Simulation summary

Task: estimate the r2SCAN meta-GGA result for the Mg 2p core level of Cu2MgO4 in I41/a (reference: magnesium, in space group 194).
Answer: EB measured from E_VBM 48.19 eV, core-level binding energy shift -1.31 eV, initial-state shift -3.15 eV and final-state contribution to the core-level shift 1.84 eV